Simulation summary

formula, space group, system, theory, remark, result
Cd2ZnTe3, #6, -, GGA-PBEsol, -, effective mass of electrons 0.06 m_0
Ga2AlPAs2(11-20) surface, #156, t_film = 5.9 Å, HSE06@PBE, -, electron affinity 4.7 eV
B2PSb(11-20) surface, #156, t_film = 3.5 Å, r²SCAN, doubtful: it includes the strain energy of another functional's geometry, surface energy γ 0.7 J m⁻²
ZnS, -, "(10-10) film, about 13 Å thick", GGA-PBEsol, -, ionization potential (IP) 6.1 eV
Cd6SeSTe4, Cm, -, LDA, -, hole effective mass m_h* harmonically averaged over directions 0.122 m_0
KSnAs, -, "(10-10)-cut slab, film thickness ~7 Å", PBE0@PBE, -, electron affinity 2.3 eV
NbMo2, P-3m1, "(0001) surface, 8.4 Å film", rVV10, -, WF 4.2 eV
ThSbTe, #129, "neutral missing Th atom, relative to the pure elements, supercell of 24 atoms", PET-OMat-S (machine-learned potential), -, ΔE_f 1.9 eV